Calculated properties

Calculations on AlB2-type B₂Zr (uniaxial strain ε = -1% along [0001]) with r2SCAN meta-GGA yield a unit-cell edge length a of 3.173 angstrom, a c-axis length of 3.517 angstrom, a mass density of 6.111 g/cc, an avg. NN distance rNN of 2.068 angstrom, a minimum first-shell distance around Zr of 2.539 angstrom and a longest Zr–X distance (X = first-shell neighbor) of 2.539 angstrom. Measurements on unstrained B2Zr (AlB2 type, P6/mmm) find a density of 6.09 g/cm³ (X-ray density). Measurements on unstrained B2Zr (C32 (AlB2 type), P6/mmm) find a = 3.169, c = 3.531 Å.